compound & case & functional & remark & result \\
\hline
aqueous cleavage of the Si-Sb bond of SiH2(OH)-SbH2 (a cluster model of antimony-doped silicon) by acid hydrolysis with H3O⁺ & 3 further explicit waters, etchant at 1 mol/L, associative path & ωB97M-V/SMD//B3LYP-D4 & this method missed its lab check; probably too high, as the hydronium must stay beside the bond & electronic energy of the entrance-channel complex relative to the separated-reactant asymptote -33.2 kJ/mol; electronic energy of the first transition state relative to the separated reactants (2 H transfers) 57.1 kJ/mol; electronic energy of the first intermediate relative to the separated reactants (with the bond whole) 26.5 kJ/mol; electronic energy of the addition intermediate Int2 relative to the separated-reactant asymptote 29.8 kJ/mol; electronic energy of TS3 (Si–Sb bond cleavage and H transfer) relative to separated reactants 35.3 kJ/mol; electronic energy change from the isolated reactants to the product complex -91.2 kJ/mol \\
the aqueous cleavage of the Si-C bond of Si(OH)F2-CH3 (a cluster model of a low-k organosilicate) by water (helped by NH3) & 3 further explicit waters, etchant at 1 mol/L, associative path & ωB97M-V/SMD//B3LYP-D4 & this method missed its lab check & electronic energy of the entrance-channel complex relative to the separated-reactant asymptote -52.8 kJ/mol; relative electronic energy of TS1 (Si–O formation and H transfer, separated reactants set to zero) -13.1 kJ/mol; ΔE$_{el}$(separated reactants → intermediate adduct) -69.9 kJ/mol; relative electronic energy of transition state 2 (Si-C scission and H transfer, separated reactants as zero) 87.2 kJ/mol; electronic energy change from the isolated reactants to the product complex -135.9 kJ/mol \\
hydrolysis of the Ge–O bond of Ge(OH)$_3$-OSiH$_3$ (a cluster model of SiGe oxide) in aqueous solution & no further explicit waters, etchant at 1 mol/L, direct path with no adduct & ωB97M-V/SMD//B3LYP-D4 & this method missed its lab check & electronic energy of the entrance-channel complex relative to the separated-reactant asymptote -20.7 kJ/mol; electronic energy of the transition state relative to the separated reactants (Ge-O forms, Ge-O breaks and H transfer) 74.7 kJ/mol; electronic energy change from the isolated reactants to the product complex -7.2 kJ/mol \\